Calculated properties

r2SCAN+U run on Rb2LiCeI6 (Fm-3m) finished: electron DOS effective mass = 15 mₑ, effective density of states in the conduction band at 300 K = 1.5e+21 cm^-3, CB1–CB2 separation within the CBM spin channel = 0.00 eV, energy of the opposite-spin conduction band minimum above the CBM = 0.91 eV, valence band DOS mass = 20 mₑ, 300 K effective density of valence-band states N_V = 2.2e+21 cm^-3